Simulation summary

## trigonal Li₂MnF₆ in P-31c, No. 163
r2SCAN results
magnetic moment: 0.33 μB/atom

## hexagonal VNbC₂ in P-6m2, No. 187, -4.5% biaxial strain in the (0001) plane, other dimensions held
MACE-MPA-0 (machine-learned potential) results
energy relative to the unstrained structure: 104.4 meV/atom
⟨σ∥⟩ (tension positive): -39.69 GPa